Calculated properties

Q: What does DFT-LDA give for Li2Zn3Te4 in P-43m, cubic?
A: The hole mass (harmonic mean over directions) is 0.236 m_e.

Q: What does r²SCAN give for ordered ZnSe0.5S0.5 in P3m1, trigonal (2 + 2 superlattice)?
A: The hole mass (harmonic mean over directions) is 0.385 m_e.

Q: What does GGA-PBE give for LiCuTa2O6 in R32 (1 + 1 superlattice) (remark: doubtful)?
A: The hole mass (harmonic mean over directions) is 3.559 m_e.

Task: estimate the GGA-PBEsol result for CsRbO2 in Pmmn (1 + 1 superlattice).
Answer: hole mass (harmonic mean over directions) 2.173 m_e

Task: estimate the GGA-PBEsol result for GaAlAsP in Pmm2, orthorhombic (1 + 1 superlattice).
Answer: hole mass (harmonic mean over directions) 0.211 m_e

Task: estimate the r2SCAN+D3(BJ) result for In2Al2SbAs2P in Pmm2 (1 + 1 superlattice) (remark: doubtful).
Answer: hole mass (harmonic mean over directions) 0.354 m_e

Q: What does WC give for SnTiSe4 in I-4, tetragonal?
A: The hole mass (harmonic mean over directions) is 0.691 m_e.

Q: What does WC give for ScInGa2O6 in P-3m1, trigonal (1 + 1 superlattice)?
A: The hole mass (harmonic mean over directions) is 2.177 m_e.

Task: estimate the r²SCAN result for In2MgZnSi2N6 in P1, triclinic (2 + 2 superlattice) (remark: doubtful).
Answer: hole mass (harmonic mean over directions) 0.954 m_e

Q: What does GGA-PBE give for ordered Cd0.5Zn0.5Se in P-4m2, tetragonal?
A: The hole mass (harmonic mean over directions) is 0.172 m_e.

Q: What does rev-vdW-DF2 give for HfSnS2Se2 in P3m1, trigonal?
A: The hole mass (harmonic mean over directions) is 0.581 m_e.

Q: What does GGA-PBEsol give for NaLaSn2O6 in P4/mmm, tetragonal (remark: doubtful)?
A: The hole mass (harmonic mean over directions) is 1.991 m_e.